First-principles data

tetragonal Ag1 Cu1 I2 [P$\bar{4}$m2]; r²SCAN+D4; CBM effective mass: 0.20 m_0
rhombohedral In3 La1 O6 [R3]; DFT (r2SCAN); CBM effective mass: 0.30 m_0
orthorhombic Cd2 I1 Sb1 [Pna2$_1$]; r²SCAN+rVV10; CBM effective mass: 0.12 m_0
tetragonal Hg1 S4 Sn1 Tl2 [I$\bar{4}$2m]; DFT (r2SCAN); CBM effective mass: 0.55 m_0
ZnBe2I4Br2 [Ibam]; r²SCAN+rVV10; CBM effective mass: 1.40 m_0
RbIn4Br5 [P4/mmm]; r²SCAN, without spin-orbit coupling; CBM effective mass: 0.33 m_0
orthorhombic Ag1 Cu1 S1 [Cmme]; DFT (r2SCAN); CBM effective mass: 0.17 m_0
LiInO2 [R-3m]; DFT (r2SCAN); CBM effective mass: 0.36 m_0
TlSbS2 [Cm]; r²SCAN+rVV10; CBM effective mass: 0.19 m_0
beta-Cd(OH)$_2$; r²SCAN+rVV10; CBM effective mass: 0.34 m_0
tetragonal Br2 Cd3 Se2 [P$\bar{4}$m2]; r²SCAN+rVV10; CBM effective mass: 0.20 m_0
orthorhombic Cu1 Hf1 Li1 S1 Se2 [Cmcm]; DFT (r2SCAN); CBM effective mass: 0.50 m_0
monoclinic Ga2 Ge1 S4 [P2]; r²SCAN+rVV10; CBM effective mass: 0.46 m_0
orthorhombic Mo1 Se4 W1 [Pmma]; DFT (r2SCAN); CBM effective mass: 0.73 m_0
Cu3Ge4Te2I7 [P3m1]; DFT (r2SCAN); CBM effective mass: 0.69 m_0
Tl2In2SeS3 [P-3m1]; r²SCAN+rVV10; CBM effective mass: 0.35 m_0
monoclinic Al1 Re1 Si1 [C2/m]; r²SCAN+rVV10; CBM effective mass: 0.46 m_0
rhombohedral Ca3 I6 Sb2 [R$\bar{3}$m]; DFT (r2SCAN); CBM effective mass: 0.17 m_0
LiSbS2 [Cc]; DFT (r2SCAN); CBM effective mass: 0.32 m_0
BaSn2O3 [R-3m]; DFT (r2SCAN); CBM effective mass: 0.42 m_0
AgPt2Se3 [P-3m1]; r²SCAN+rVV10; CBM effective mass: 0.18 m_0
rhombohedral Mg5 Sb2 Te2 [R$\bar{3}$m]; DFT (r2SCAN); CBM effective mass: 0.29 m_0
tetragonal Ge1 Mn3 S4 [I4/mmm]; r²SCAN+rVV10; CBM effective mass: 0.39 m_0
monoclinic O4 P1 Sb1 [P2$_1$/m]; DFT (r2SCAN); CBM effective mass: 2.46 m_0
orthorhombic Ni3 S8 Ta2 [Pbam]; DFT (r2SCAN); CBM effective mass: 0.79 m_0
CdGa2I8 [P-3]; DFT (r2SCAN); CBM effective mass: 0.29 m_0
cotunnite-type PbBr$_2$ [Pnma]; DFT (r2SCAN); CBM effective mass: 0.78 m_0
tetragonal Al1 As4 Cu1 Si2 [I$\bar{4}$]; DFT (r2SCAN); CBM effective mass: 0.38 m_0
ZnCN2 [I-42d]; DFT (r2SCAN); CBM effective mass: 0.79 m_0
rhombohedral Cl3 Cs1 Sn1 [R$\bar{3}$c]; r²SCAN+rVV10; CBM effective mass: 0.39 m_0
cubic Br1 Mo1 S1 [F$\bar{4}$3m]; r²SCAN+rVV10; CBM effective mass: 0.78 m_0
monoclinic Ca6 Ge2 S5 Se3 [Cm]; DFT (r2SCAN); CBM effective mass: 0.28 m_0